Simulation summary

LAK on r²SCAN geometries predicts that an O atom (bonded to 1 In, 1 Ga and 1 Zn; to 2 In, 1 Ga and 1 Zn without the defect; 3.79 Å from the defect) at interstitial H (charge +1; as a hydroxyl; nearest metals Zn at 2.5 Å, Ga at 2.5 Å, In at 2.6 Å, Zn at 2.6 Å and In at 2.9 Å) in InGaZnO4 with an amorphous structure (remark: such values missed their lab check; a learned potential made the glass; includes a lasting rearrangement of the glass) has a ¹⁷O C_Q of -2.42 MHz.